[DFT-r2SCAN] PdAuGa (space group P-62m): V_zz(Pd) = 1.88 ×10²¹ V/m², η of the EFG at Pd = 0.92, Pd quadrupolar coupling constant C_Q (absolute value) = 30.0 MHz, highest zero-field quadrupole resonance frequency of the Pd nuclei = 8.05 MHz
[DFT-r2SCAN] tetragonal Ca2 Ni3 Rh1 Si4 (space group P-4m2, no. 115): V_zz(Ca) = 0.94 ×10²¹ V/m², η of the EFG at Ca = 0.14, Ca quadrupolar coupling constant C_Q (absolute value) = 0.930 MHz, highest zero-field quadrupole resonance frequency of the Ca nuclei = 0.199 MHz, V_zz(Rh) = -0.57 ×10²¹ V/m², η of the EFG at Rh = 0.00
[DFT-r2SCAN] hexagonal As1 C2 Ge1 Ta4 (space group P-6m2, no. 187): V_zz(As) = -1.07 ×10²¹ V/m², η of the EFG at As = 0.00, As quadrupolar coupling constant C_Q (absolute value) = 8.01 MHz, highest zero-field quadrupole resonance frequency of the As nuclei = 4.00 MHz
[r²SCAN+rVV10] C6H8BaN6O8 (space group P-1): V_zz(Ba) = -7.40 ×10²¹ V/m², η of the EFG at Ba = 0.58, Ba quadrupolar coupling constant C_Q (absolute value) = 42.2 MHz, highest zero-field quadrupole resonance frequency of the Ba nuclei = 22.3 MHz